At the RPBE//rev-vdW-DF2 level, SiH3N(CH3)2(ads) → SiH2N(CH3)2(ads) + H(ads) on Mo3Si(110) (Si termination, I precoverage 5.9 nm⁻²) (A = 1.35 nm²) (remark: the layer rearranges into a higher form than its reference, and a lower one may exist; getting through the layer probably has a higher barrier; it binds differently on the clean surface) shows an E_TS(covered) − E_TS(clean), both relative to the gas phase of 3.34 eV. At the RPBE//rev-vdW-DF2 level, the Rh(111) surface step CH3CH2OH(a) → CH3CH2O(a) + H(a) (1.9 MeCp/nm² preadsorbed) (A = 1.57 nm²) (remark: it binds differently on the clean surface; the clean surface's cell may differ in width) shows an E_TS(covered) − E_TS(clean), both relative to the gas phase of 0.00 eV.